Computed values

* FeCoPtNi5 [P4/mmm], neutral Fe vacancy, 32-atom cell: PBEsol+DMFT largest long-lived d-shell local moment in the paramagnetic state 2.514 Bohr magnetons, largest unscreened (instantaneous) d-shell local moment 2.748 Bohr magnetons
* MnRuIrGe [F-43m], (110) surface, 6.3 Å film: PBEsol+DMFT largest long-lived d-shell local moment in the paramagnetic state 3.904 Bohr magnetons, largest unscreened (instantaneous) d-shell local moment 4.009 Bohr magnetons
* NaMnBi [P4/nmm]: PBEsol+DMFT largest long-lived d-shell local moment in the paramagnetic state 4.644 Bohr magnetons, largest unscreened (instantaneous) d-shell local moment 4.684 Bohr magnetons
* V$_{4}$AgTe$_{8}$ [I$\bar{4}$m2, #119]: PBEsol+DMFT largest long-lived d-shell local moment in the paramagnetic state 1.410 Bohr magnetons, largest unscreened (instantaneous) d-shell local moment 2.296 Bohr magnetons
* MgTi$_{2}$O$_{4}$ [I4$_{1}$/amd, #141]: PBEsol+DMFT largest long-lived d-shell local moment in the paramagnetic state 0.402 Bohr magnetons, largest unscreened (instantaneous) d-shell local moment 1.347 Bohr magnetons
* CoC$_{4}$N$_{2}$H$_{8}$O$_{4}$ [C2/m, #12]: PBEsol+DMFT largest long-lived d-shell local moment in the paramagnetic state 2.867 Bohr magnetons, largest unscreened (instantaneous) d-shell local moment 2.893 Bohr magnetons
* Ru4Bi7Pb [Cm]: PBEsol+DMFT largest long-lived d-shell local moment in the paramagnetic state 0.106 Bohr magnetons, largest unscreened (instantaneous) d-shell local moment 1.447 Bohr magnetons, m*/m$_{band}$ 1.099
* Co$_{2}$Cu$_{5}$ [R$\bar{3}$m, #166], point defect Ga$_\text{Co}$, Ga doping level: 25%: PBEsol+DMFT largest long-lived d-shell local moment in the paramagnetic state 0.929 Bohr magnetons, largest unscreened (instantaneous) d-shell local moment 1.643 Bohr magnetons
* ZnCr$_{2}$Te$_{4}$ [Fd$\bar{3}$m, #227]: PBEsol+DMFT largest long-lived d-shell local moment in the paramagnetic state 3.403 Bohr magnetons, largest unscreened (instantaneous) d-shell local moment 3.606 Bohr magnetons
* CuAl$_{8}$, thin film exposing the (100) face, around 8 Å thick, {110} surface in the parent cubic setting, substitutional Ti on the outermost Al sites: PBEsol+DMFT largest long-lived d-shell local moment in the paramagnetic state 0.572 Bohr magnetons, largest unscreened (instantaneous) d-shell local moment 1.807 Bohr magnetons, m*/m$_{band}$ 1.301
* DyMn$_{2}$Ge$_{2}$(100) [I4/mmm, #139], 7.8 Å thick: PBEsol+DMFT largest long-lived d-shell local moment in the paramagnetic state 3.014 Bohr magnetons, largest unscreened (instantaneous) d-shell local moment 3.274 Bohr magnetons
* iron digermanide [I4/mcm, #140]: PBEsol+DMFT largest long-lived d-shell local moment in the paramagnetic state 0.784 Bohr magnetons, largest unscreened (instantaneous) d-shell local moment 1.823 Bohr magnetons
* Cs2RuCl6 [Fm-3m]: PBEsol+DMFT largest long-lived d-shell local moment in the paramagnetic state 1.755 Bohr magnetons, largest unscreened (instantaneous) d-shell local moment 2.134 Bohr magnetons
* WCoGe [P-62m], (10-10) surface, 10.4 Å film: PBEsol+DMFT largest long-lived d-shell local moment in the paramagnetic state 0.361 Bohr magnetons, largest unscreened (instantaneous) d-shell local moment 1.479 Bohr magnetons
* Zr$_{2}$CrIr$_{2}$CuAl$_{2}$ [P$\bar{4}$m2, #115], point defect In$_\text{Ir}$ (site 2 of 2), site fraction 1/8: PBEsol+DMFT largest long-lived d-shell local moment in the paramagnetic state 3.073 Bohr magnetons, largest unscreened (instantaneous) d-shell local moment 3.414 Bohr magnetons
* TlCuMnSe$_{2}$ [I$\bar{4}$m2, #119], neutral point defect V$_\text{Se}$, cell size N$_{atoms}$ = 25: PBEsol+DMFT (remark: not the ground state) largest long-lived d-shell local moment in the paramagnetic state 4.774 Bohr magnetons, largest unscreened (instantaneous) d-shell local moment 4.799 Bohr magnetons
* Cu$_{3}$O$_{2}$F$_{2}$(010) [P2$_{1}$/c, #14], 9.0 Å thick: PBEsol+DMFT largest long-lived d-shell local moment in the paramagnetic state 0.909 Bohr magnetons, largest unscreened (instantaneous) d-shell local moment 0.962 Bohr magnetons
* Ta$_{2}$WMoN$_{4}$ [P2/m, #10]: PBEsol+DMFT largest long-lived d-shell local moment in the paramagnetic state 0.119 Bohr magnetons, largest unscreened (instantaneous) d-shell local moment 1.637 Bohr magnetons
* CoPd$_{3}$Ni$_{4}$(100) [I4/mmm, #139], 7.4 Å thick: PBEsol+DMFT largest long-lived d-shell local moment in the paramagnetic state 1.854 Bohr magnetons, largest unscreened (instantaneous) d-shell local moment 1.953 Bohr magnetons
* CrMo$_{2}$CN$_{2}$ [P$\bar{6}$m2, #187]: PBEsol+DMFT largest long-lived d-shell local moment in the paramagnetic state 0.843 Bohr magnetons, largest unscreened (instantaneous) d-shell local moment 2.102 Bohr magnetons, m*/m$_{band}$ 1.578
* Zr$_{2}$Co$_{2}$Al(100) [Immm, #71], 8.0 Å thick: PBEsol+DMFT largest long-lived d-shell local moment in the paramagnetic state 0.150 Bohr magnetons, largest unscreened (instantaneous) d-shell local moment 1.438 Bohr magnetons, m*/m$_{band}$ 1.177
* Fe$_{3}$Co$_{2}$Ni(110) [P4mm, #99], 6.9 Å thick: PBEsol+DMFT largest long-lived d-shell local moment in the paramagnetic state 2.603 Bohr magnetons, largest unscreened (instantaneous) d-shell local moment 2.799 Bohr magnetons
* L21 TiCo$_{2}$Al, point defect Hg$_\text{Al}$, site fraction 1/8: PBEsol+DMFT largest long-lived d-shell local moment in the paramagnetic state 0.358 Bohr magnetons, largest unscreened (instantaneous) d-shell local moment 1.592 Bohr magnetons
* NbNi$_{2}$Te$_{2}$Se [P2$_{1}$/m, #11]: PBEsol+DMFT largest long-lived d-shell local moment in the paramagnetic state 0.117 Bohr magnetons, largest unscreened (instantaneous) d-shell local moment 1.738 Bohr magnetons, m*/m$_{band}$ 1.299